Computed values

CuTaO3 (space group No. 167)
functional: N12
formation energy per atom: -2.0 eV/atom

Mg3Hg2Se3Te2 (space group Cm)
functional: HSE
formation energy per atom: -0.9 eV/atom

W3As4 (space group No. 139)
functional: HSE
formation energy per atom: 0.2 eV/atom

MgThI6 (space group P-31m)
functional: r2SCAN+D3(BJ)
formation energy per atom: -1.6 eV/atom